DFT results

DFT-PBEsol predicts that TiNi<sub>3</sub>As<sub>4</sub> (P-3m1) has a lattice constant a of 3.559 Å and a lattice constant c of 10.61 Å.
DFT-PBE predicts that Pb substituting for Ga (next to 3 As and 1 Sb) in Ga3SbAs2 (P3m1) (8.33% Pb) has a lattice constant a of 4.246 Å, a lattice constant c of 10.34 Å, a mean distance from the doped site to its 4 nearest neighbours of 2.814 Å and a change in volume per atom of 3.636 %.
DFT-PBEsol gives an Al-for-Ge substitution (Al<sub>Ge</sub>) (site 5 of 5) in Ge<sub>5</sub>Si<sub>7</sub> (P3m1) (dopant: Al, 20%) a lattice constant a of 3.871 Å, a lattice constant c of 19.71 Å, a mean distance from the doped site to its 4 nearest neighbours of 2.503 Å and a change in volume per atom of 0.528 %.
DFT-PBEsol predicts that Sb substituting for Si in Nb4C3Si (P63/mmc) (25% Sb) has a lattice constant a of 3.164 Å, a lattice constant c of 23.10 Å, a mean distance from the doped site to its 6 nearest neighbours of 2.928 Å and a change in volume per atom of 1.780 %.
DFT (LDA) gives a C-for-B substitution (C<sub>B</sub>) (site 3 of 4) in ordered W<sub>0.5</sub>Mo<sub>0.5</sub>B<sub>2</sub> (R3m) (dopant: C, 6.25%) a lattice constant a of 2.967 Å, a lattice constant c of 20.92 Å, a mean distance from the doped site to its 3 nearest neighbours of 1.680 Å and a change in volume per atom of -0.671 %.
DFT-PBE predicts that VMoN<sub>2</sub> (P-6m2) has a lattice constant a of 2.822 Å, a lattice constant c of 5.474 Å, a density of 7.693 g/cm³, a mean distance to the nearest neighbour of 2.113 Å and a shortest distance between two atoms of 2.099 Å.
rVV10 gives ordered WSe<sub>1.25</sub>Te<sub>0.75</sub> (Cm) a lattice constant a of 27.95 Å, a lattice constant b of 3.440 Å and a lattice constant c of 5.953 Å.
As measured, NaCl (face-centred cubic, Fm-3m) has a density of 2.16 g/cm³. DFT-PBE gives common salt (I4/mmm) a lattice constant a of 4.026 Å, a lattice constant c of 5.693 Å, a density of 2.103 g/cm³, a mean distance to the nearest neighbour of 2.846 Å and a mean distance from Na to its 6 nearest neighbours of 2.847 Å.
DFT (r2SCAN) predicts that a Mg-for-Ag substitution (Mg<sub>Ag</sub>) (site 3 of 3) in dyscrasite (Ag<sub>3</sub>Sb) (Pmm2) (dopant: Mg, 4.17%) (remark: doubtful: the cells may differ in a second way, such as a distortion that only some of them made, so their differences needn't come from the stated change) has a lattice constant a of 3.321 Å, a lattice constant b of 4.569 Å, a lattice constant c of 5.276 Å, a mean distance from the doped site to its 12 nearest neighbours of 3.084 Å and a change in volume per atom of 1.469 %.
DFT-PBEsol gives Ga substituting for Ge in Cd3GeS4 (R3m) (1 in 4) a lattice constant a of 7.600 Å, a lattice constant c of 9.373 Å, a mean distance from the doped site to its 3 nearest neighbours of 2.454 Å and a change in volume per atom of -0.476 %.
DFT-PBEsol gives Cu2CdSiSe4 (I-4) a lattice constant a of 5.607 Å and a lattice constant c of 11.24 Å.
DFT (r2SCAN) predicts that ordered Hf<sub>0.4</sub>Zr<sub>0.6</sub>N (C2/m) has a lattice constant a of 10.74 Å, a lattice constant b of 3.217 Å and a lattice constant c of 7.909 Å.